DFT results

r2SCAN+rVV10//rev-vdW-DF2 run on reaction RuCp2* → Ru(Cp)* + (Cp)* on Ru(0001) precovered with 5.0 O per nm², cell cross-section 1.59 nm^2 (remark: the same calculation in rev-vdW-DF2 missed its lab check on clean surfaces' barriers; DFT didn't follow the whole path; the clean surface's value is doubtful) finished: energy of the transition state less that on the clean surface, both relative to the gas = 0.33 eV
HSE06 hybrid DFT run on Zn-Ti co-doped wurtzite GaN with 12.5% Zn and 12.5% Ti on the cation sites, 0 GPa, Ga36Zn6Ti6N48 quasirandom supercell, single configuration (remark: the same calculation in r2SCAN+rVV10 missed its lab check) finished: optical permittivity perpendicular to c = 5.50, optical permittivity along c = 5.73
harmonic transition-state theory on optB88-vdW//rev-vdW-DF2 run on the reaction MoO2Br2* → MoOBr2* + O* on Mo(110) precovered with 5.3 Br per nm², 1.12 nm² cell (remark: the same calculation in rev-vdW-DF2 missed its lab check on clean surfaces' barriers; the saddle has no imaginary mode on a rigid slab; the layer rearranges into a higher form than its reference, and a lower one may exist; may be too fast, as any rise to the separated fragments isn't counted) finished: log10 of the reaction probability per collision from the gas (300 °C, if the layer doesn't block it) = 0.0
HSE06 hybrid DFT run on AsBaPd [P-6m2, no. 187], r2SCAN-relaxed structure (remark: without dispersion, so weakly bound layers or chains may lie too far apart) finished: mean Fermi velocity = 8.38 ×10⁵ m/s
DFT (PBEsol) run on Ir [Fm-3m, no. 225], 1/2⟨110⟩ edge dislocation with an He interstitial, slip vector 1/2⟨110⟩ on (111), line sense along ⟨112⟩, one defect per 9.4 Å of dislocation length finished: distance from He to its nearest atom (at the core) = 1.82 Å, Löwdin charge of He (at the core) = 0.12 e, distance of its best site from the core's centre = 2.9 Å, excess Voronoi volume of its best site in the clean core = 5.4 %
transition-state theory on rev-vdW-DF2//r2SCAN+rVV10 run on methyl-terminated amorphous SiO2 with residual OH (2.8 Si-CH3 and 1.4 OH per nm²), a model of SiOCH, dicarbonyl(cyclopentadienyl)(ethyl)ruthenium adsorbed, simulation cell cross-section 1.45 nm² (remark: not checked against measurements; one patch of a glass that a learned potential made; the slab may have a lower form) finished: Arrhenius activation energy of molecular desorption (250 °C) = 0.58 eV, log10 of the rate constant of molecular desorption in s⁻¹ (150 °C) = 11.4, log10 of the rate constant of molecular desorption in s⁻¹ (250 °C) = 12.8
HSE06 on r2SCAN+rVV10 geometries run on SrHfO3 with the defect pyrochlore structure, stress-free, space group Fd-3m (remark: not checked against measurements; the defect-pyrochlore cell's phonons weren't tested) finished: computed band gap = 1.28 eV
r2SCAN on r2SCAN+rVV10 geometries run on hydroxylated monoclinic HfO2 (-111) facet with 2.3 terminal OH and 2.3 μ-OH groups per nm², Cl atom (in Cl3MoO; bonded to Mo, and to Hf of the surface; Cl-Mo 2.47 Å, Cl-surface Hf 2.70 Å; one of 2 alike) of the adsorbed product of the step O-H* + MoOCl4 → O-MoOCl3* + HCl, coverage = 0.76/nm2 (remark: the product may have lower forms) finished: Bader charge of Cl (ground state) = -0.61 e, Bader charge of Cl (with the core hole, counting its charge) = 0.03 e, adsorbate's gain of Bader electrons with the core hole (which overstates the charge transfer) = 0.22, range of the initial-state Cl 2p3/2 shifts over the like atoms (highest less lowest) = 0.21 eV
rev-vdW-DF2 run on individual titanium atom on otherwise adsorbate-free W2N(001) with a tetragonal β-Mo2N-type lattice (remark: the same calculation in r2SCAN+rVV10 missed its lab check on metal adatoms; the adatom is metastable, as it's lower once it enters or rearranges the surface; the surface is metastable, as it has a lower form) finished: adsorption energy from the free atom (negative if bound) = -5.102 eV
HSE06 on r2SCAN geometries run on amorphous InGaZnO_x (In/Ga/Zn molar ratio 2/3/1), Ga atom (neighbours O at 1.84, 2.00, 2.03 and 2.10 Å; H at 1.61 Å; nearest metal In at 3.08 Å; 1.61 Å from the defect) at an O vacancy holding one H (charge +1; as H on metal; the missing O was bonded to 1 In and 2 Ga; nearest metals Ga at 1.8 Å, In at 2.2 Å, Ga at 2.9 Å, Ga at 3.4 Å and Ga at 3.6 Å) (remark: such values missed their lab check; a learned potential made the glass; includes a lasting rearrangement of the glass) finished: quadrupole coupling C_Q of ⁷¹Ga = -28.8 MHz, field-gradient asymmetry η = 0.38
RPBE//rev-vdW-DF2 run on AlCl2I* → AlClI* + Cl* on Al/Ni-terminated NiAl(110) finished: energy of the transition state relative to the gas-phase reactant = -0.33 eV
PBE0-D3(BJ) run on gaseous Zr(OMe)3(SH) finished: dipole moment = 3.48 D, HOMO energy = -6.81 eV, computed HOMO-LUMO gap = 6.36 eV, zero-point energy = 348.7 kJ/mol, standard entropy at 298 K = 518 J/(mol K), harmonic wavenumber of the strongest infrared band = 1208 cm-1
HSE06 hybrid DFT run on an adatom of Hf on free-standing monolayer 2H-WSe2 (remark: the same atoms are lower as another defect; such sites, shapes and spins missed their lab check) finished: distance from the Hf atom to its nearest neighbour, Se (charge -1) = 2.54 Å, height of the Hf atom above the sheet's outer atomic plane (charge -1) = 1.66 Å, Bader charge of the Hf atom (charge -1) = 0.87 e
PBE0-D3(BJ)//ωB97X-D3(BJ) run on the gas-phase dissociative electron attachment e⁻ + CF2I → CF2 + I⁻ (remark: not checked against measurements) finished: thermochemical threshold energy at 0 K = -1.87 eV
r2SCAN on r2SCAN+rVV10 geometries run on CoSi2(111) without adsorbates, its outer trilayer consisting of one Co plane between two Si planes, Cl atom (in CH3Cl2Si; bonded to Si, and to Si of the surface) of reacted SiMeCl3 (split into CH3Cl2Si (on Co and Si) and Cl (on Co and Si)), coverage = 0.91/nm2 (remark: other products may be lower) finished: Bader charge of Cl (ground state) = -0.73 e, Bader charge of Cl (with the core hole, counting its charge) = -0.09 e, adsorbate's gain of Bader electrons with the core hole (which overstates the charge transfer) = 0.56
r2SCAN meta-GGA run on amorphous InGaZnO_x (In/Ga/Zn molar ratio 2/1/2), O atom (bonded to 2 In and 2 Zn; 3.14 Å from the defect) at an O vacancy (charge 0; the missing O was bonded to 2 In and 2 Zn; nearest metals In at 2.0 Å, In at 2.2 Å, Zn at 2.6 Å, Zn at 3.1 Å and In at 3.7 Å) (remark: not checked against measurements; a learned potential made the glass; it may ionize in a larger cell; with the core hole its sign may differ) finished: initial-state O 1s binding-energy shift (relative to its element's mean in the defect-free film) = 0.35 eV, initial-state O 1s binding-energy shift (relative to the same atom without the defect) = 0.29 eV
HSE06 on r2SCAN+rVV10 geometries run on wurtzite ZnO containing 66.7 at.% magnesium relative to total cations, (0001) layer, +1% biaxial strain, one quasi-random Mg32Zn16O48 structure, lowest polarization-inversion path found with no constraint on the path, 48 formula units (remark: not checked against measurements) finished: switching barrier = 50.3 meV per formula unit
r2SCAN on HSE06 geometries run on diamond cubic Si [Fd-3m], Ge on Si's site next to interstitial Co, charge +1, spin 1, about C2v symmetry, nucleus: Ge with 4 Si at 2.39 to 2.43 Å and 1 Co at 2.77 Å, part of the defect, 2.77 Å from the atom with the most spin finished: net spin on the atom (in its Voronoi cell) = -0.006 electrons
optB88-vdW//rev-vdW-DF2 run on loss of one Cl atom from adsorbed SiH2Cl to the Rh(211) surface, leaving SiH2* and Cl* (remark: not checked against measurements; a bond is so stretched that an adsorbate may be little more than its pieces) finished: reaction energy (each species adsorbed separately) = -0.62 eV
rev-vdW-DF2 run on pristine Co(0001), ordered monolayer of the phosphonic acid C4H11O3P (R-PO(OH)2 → RPO3* + H2, R = butyl), molecular coverage 4.76 nm⁻², 1 per periodic cell (remark: not checked against measurements) finished: reaction energy per molecule (from the uncoated surface and the gas, negative if favourable) = -1.69 eV, reaction energy per area (from the uncoated surface and the gas, negative if favourable) = -8.1 eV/nm², work function of the uncoated surface = 5.22 eV
r2SCAN+rVV10//rev-vdW-DF2 run on NH(a) → H(a) + N(a) dissociation step on the Al-terminated RuAl(100) facet (remark: the same calculation in rev-vdW-DF2 missed its lab check) finished: activation barrier from the adsorbed reactant = 1.54 eV
RPBE//rev-vdW-DF2 run on CH3CCH3* → CH3CCH2* + H* on Ni/Si-terminated NiSi(111) (remark: not checked against measurements) finished: reaction energy (each species adsorbed separately) = -0.97 eV
PBE0-D3(BJ)//ωB97X-D3(BJ) run on gaseous ScOF, name: fluorooxoscandium (remark: not checked against measurements) finished: vertical ionization energy = 9.92 eV, adiabatic ionization energy = 9.23 eV, vertical electron affinity = 1.19 eV, adiabatic electron affinity = 1.26 eV, anion vertical detachment energy = 1.32 eV
r2SCAN molecular dynamics run on Si3N4, recoiling Si atom, β-Si3N4 structure, bonded to 4 N, 182-atom cell at 0 K, kicked along [0.18 -0.36 0.18 -1], 49° from pointing at a bonded neighbour, on a line that passes 0.8 Å from the Si atom 4.1 Å ahead, one trajectory after a recoil of 67.5 eV finished: time of the highest potential energy = 69.8 fs, distance of the struck atom from its site (at the highest potential energy) = 3.96 Å, closest N-N approach in the cell = 1.80 Å, closest N-Si approach in the cell = 1.25 Å, closest Si-Si approach in the cell = 1.45 Å
r2SCAN+rVV10 run on bare W(110), surface W atom (bonded to H and 10 W, and to C of the adsorbate; level with the adsorbate-free surface's top heavy atom) beside reacted thiophene (split into C4H4 (on W) and S (on W)), coverage 0.88 per nm² (remark: other products may be lower) finished: bond length W-H = 2.15 Å, shortest bond length W-W = 2.68 Å, longest bond length W-W = 3.16 Å, bond length W-C (to the adsorbate) = 2.41 Å
r2SCAN meta-GGA run on Ta [Im-3m, no. 229], under uniaxial strain perpendicular to (100), in-plane lattice parameters fixed (remark: past the first instability in r2SCAN) finished: true tensile stress (at 21% tensile strain) = 30.4 GPa, true tensile stress (at 24% tensile strain) = 31.9 GPa, true tensile stress (at 27% tensile strain) = 32.8 GPa, true tensile stress (at 30% tensile strain) = 33.5 GPa, true tensile stress (at 33% tensile strain) = 33.6 GPa, true tensile stress (at 36% tensile strain) = 33.8 GPa
r2SCAN-D4//ωB97X-D3(BJ) run on gas-phase ion-pair formation e⁻ + GaMe2(OEt) → GaMe2⁺ + OEt⁻ + e⁻ (remark: not checked against measurements) finished: thermochemical threshold energy at 0 K = 8.34 eV
DFT (PBEsol) run on cubic BAs [F-43m], interstitial Na, charge +1 finished: on-site force constant of Na (in any direction) = 15.4 eV/Å²
CCSD(T)//ωB97X-D3(BJ) run on electron-attachment-induced cleavage of vapor-phase LaH3 into neutral LaH2 and the atomic hydrogen anion (remark: not checked against measurements) finished: thermochemical threshold energy at 0 K = 2.18 eV
BEEF-vdW on rev-vdW-DF2 geometries run on bare rutile TiO2(110), ordered monolayer of the thiol C18H38S (R-SH → RS* + H*, R = octadecyl, H* on a surface anion), 5.23 molecules per nm², 2 per cell (remark: this kind of calculation missed its lab check; sensitive to the slab's thickness; such changes were mostly too negative; not every molecule is bonded to the surface; protons moved, so the layer isn't quite the equation's product) finished: change in work function on coating (the step in the vacuum level, with no band bending) = -0.85 eV
DFT (PBEsol) run on GaN(0001) surface with 75% of the surface Ga sites terminated by NH2 and 25% by NH3, band of the antisymmetric N-H stretch of weakly hydrogen-bonded NH2 bonded to Ga (the lower in wavenumber of 2 such; 3 modes per cell), supercell cross-section 1.0 nm² (remark: the slab has an unscreened polarization field) finished: mean length of the stretching bonds = 1.030 Å
r2SCAN meta-GGA run on amorphous In2O3, O atom (bonded to 4 In; 3.28 Å from the defect) at an O vacancy holding two H (charge 0; as two H on metals; the missing O was bonded to 4 In; nearest metals In at 2.1 Å, In at 2.4 Å, In at 2.7 Å, In at 2.8 Å and In at 3.5 Å) (remark: such values missed their lab check; a learned potential made the glass; includes a lasting rearrangement of the glass) finished: quadrupole coupling C_Q of ¹⁷O = -2.18 MHz, field-gradient asymmetry η = 0.48